Computed values

Q: What does r2SCAN+rVV10 give for Na$_{4}$Ba$_{3}$Bi$_{4}$ in No. 71?
A: The density is 5.90 g/cm3, the formation energy ΔE$_{cp}$ relative to the most competing phases is 4 meV/atom, the cohesive energy is 2.81 eV/atom and the density of states at the Fermi level is 0.14 per eV per atom.

Q: What does r2SCAN+rVV10 give for TaBO4 in I41/amd?
A: The density is 8.05 g/cm3, the formation energy ΔE$_{cp}$ relative to the most competing phases is -89 meV/atom and the cohesive energy is 7.33 eV/atom.
Experimentally, it has a density of 7.86 g/cm³ (behierite).